Calculated properties

Formula; Space group; Theory; Result
BaNi2Te2; I4/mmm; r2SCAN; mean atomic volume 24 Å³ per atom
SrSn₃; P4mm; linear response in r2SCAN; electron-phonon coupling constant λ (r2SCAN) 0.74